First-principles data

## BeZnS2 (space group P3m1)
PBEsol results
average volume per atom: 16.6 Å^3/atom

## Na2S4SnZr (space group No. 10)
BEEF-vdW results
average volume per atom: 22.5 Å^3/atom

## CHf3Sn (space group No. 221)
PBEsol results
average volume per atom: 17.9 Å^3/atom

## Bi2GeSeTe3 (space group No. 160)
vdW-DF2 results
average volume per atom: 36.4 Å^3/atom